At the MACE-MPA-0 (machine-learned potential) level, a neutral V$_{\mathrm{Se}}$ center (next to 6 Pb) in Pb$_2$SnSe$_3$ (P$\bar{3}$m1, No. 164) (24-atom cell, from the pure elements) shows an E$_f$ of 1.97 eV.
According to DFT-PBE, GaAl5Sb6 (Pm) (remark: doubtful: it includes the strain energy of another functional's geometry) has a formation energy from the elements of -0.18 eV/atom.
At the AM05 level, In$_2$GaAl$_2$N$_5$ (Imm2, No. 44) shows an electron effective mass m* of 0.16 m_0.
At the DFT (LDA) level, W2MoCrN4 (P-3m1) (remark: doubtful) shows a density of electronic states g(E) within roughly 0.4 eV on either side of the Fermi level of 0.488 states/eV per atom.